DFT results

1. 2H-WTe2, two-dimensional crystal, 2-layer slab: rev-vdW-DF2 ionisation energy 4.87 eV
2. Sn4Se3S (space group Pm-3m): DFT-PBEsol formation energy from the elements -0.43 eV/atom
3. ordered Si2.5Ge0.5C (space group I-42m, No. 121): PET-OMAD-S (machine-learned potential) enthalpy of mixing ΔH_mix from the P-4m2 end members Ge3C and Si3C -26.88 meV atom⁻¹
4. AlB3N2P2 (space group Cm), sheet, 2 layers: PET-OMAD-S+D3(BJ) (machine-learned potential) cleavage energy E_cl 0.51 J m-2
5. LiGaS2 (space group Pmn21), (100) surface, 13.3 Å film: MACE-MPA-0+D3(BJ) (machine-learned potential) surface energy 0.54 J m-2
6. Si5C (space group P3m1, No. 156), point defect B_C, on 1 of 4 sublattice sites: vdW-DF (remark: doubtful: it includes the strain energy of another functional's geometry) substitutional energy -0.84 eV
7. α-SnO (space group P4/nmm, No. 129), two-dimensional crystal, 1 ML: PBE+D3 electron affinity (EA) 2.38 eV; vs observed: SnO (P4/nmm): electron affinity = 3.8 eV (printed film about 4 nm thick, UPS)
8. Pt3SSe5 (space group Cm), sheet, 2 layers: PBE+D3(BJ) (remark: doubtful) ionisation energy 5.06 eV